Computed values

| compound | symmetry | method | K$_0$ [GPa] |
|---|---|---|---|
| BeMn$_3$O$_4$ | Pmn2$_1$ | r²SCAN+U | 139 |
| NaNbN$_2$ | R$\bar{3}$m | r²SCAN | 143 |
| ZnMnO$_2$ | Pna2$_1$ | r²SCAN+U | 134 |
| Mo$_2$CrB$_2$ | P4/mbm | r²SCAN | 282 |
| ZrAuIn | F$\bar{4}$3m | r²SCAN | 119 |
| MnGeO$_3$ | P6$_3$/mmc | r²SCAN | 173 |
| LiSr$_3$RuO$_6$ | R$\bar{3}$c | r²SCAN | 106 |
| CoNi$_3$B$_2$ | Fmm2 | r²SCAN | 272 |
| Li$_5$Rh$_3$O$_8$ | R$\bar{3}$m | r²SCAN | 123 |
| K$_3$Na$_2$Sr$_3$Nb$_4$Mo$_4$O$_{24}$ | P$\bar{4}$3m | r²SCAN | 194 |
| Ca3N2 | R-3c | r²SCAN | 77 |
| Ti$_2$Cr$_2$AlC$_3$ | P6$_3$/mmc | r²SCAN | 183 |
| Cu$_2$Ge$_3$O$_8$ | C2/m | r²SCAN+U | 166 |
| CoCu | P-3m1 | GGA-PBEsol | 201 |
| Zr6MnRu3Al2O2 | R-3m | GGA-PBEsol | 182 |
| K$_3$Mg$_4$Ga$_4$(NO)F$_{24}$·H$_2$O | P1 | r²SCAN | 52 |